Calculated properties

Compound, Space group, Theory, Theoretical VBM–CBM gap [eV]
Re6OsIr, P-3m1, HSE06, 0.00
Cs2K4Pd3C6, C222_1, HSE06, 2.35
Rb2Si4O9, P-1, an optimally tuned hybrid with spin-orbit coupling, 8.29
Na2LaSbS4, C2, DD-RSH-CAM with spin-orbit coupling, 2.21
ordered SnTe0.5S0.5, Pmc2_1, r2SCAN+rVV10, 0.33
ZrHI3, Ima2, HSE06, 2.74
Mg5ZnSb4, P3m1, HSE06, 0.38
CsScSnS4, C2/m, HSEsol, 1.57
Ge4Re3Te3, Im-3m, HSE06, 1.09
Tl2InSbSe4, R-3m, HSE06, 0.44
B2AsP, I-42d, G0W0 with spin-orbit coupling, 2.01
ordered Cd0.5Zn0.5Sb0.5As0.5, P2_1/c, HSE06, 0.19
Li2SrSiTe2Se2, Fmm2, HSE06, 2.00
Re2IrB6, P-62m, HSE06, 0.00
Cu3ZnGa3, R-3m, r2SCAN, 0.00
PbNb2O6, C2/c, HSE06, 3.97
Ir4Ga8Si, Cmce, HSE06, 0.58
Ca(OF2)2(PF6)2, P-1, HSE06, 6.21
In2GaAlSiTe4, P1, HSE06, 1.98
K2BaMo2O8, R3m, HSE06, 5.79
Mg4Ni6Ge2O12(AsO4), Cm, r2SCAN, 0.33
HfTiSnO6, P2_1/c, HSE06, 4.54
LaHS, P-6m2, HSE06, 2.86
Ba6Gd2Te3O18, Immm, HSE06, 5.19